Computed values

compound  space group  observed  method  result
BaGa2SiS6  P1  BaGa2SiS6 (trigonal, R3): density 3.622 g/cm³ (calculated from lattice parameters, X-ray)  r²SCAN+rVV10  density 3.64 g/cm³; energy above competing phases -18 meV/atom; cohesive energy 4.40 eV/atom
CaF2  Fm-3m  density 3.18 g/cm³ (natural), cohesive energy 374 kcal/mol  r²SCAN+rVV10  density 3.26 g/cm³; energy above competing phases -1358 meV/atom; cohesive energy 5.62 eV/atom
NaPb7  Fm-3m  -  r2SCAN meta-GGA  density 10.09 g/cm³; energy above competing phases 0 meV/atom; cohesive energy 2.68 eV/atom; states at Fermi level 0.43 per eV per atom
CaNi4Sb2  I4/mcm  -  r2SCAN meta-GGA  density 7.60 g/cm³; energy above competing phases 15 meV/atom; cohesive energy 4.06 eV/atom; states at Fermi level 0.57 per eV per atom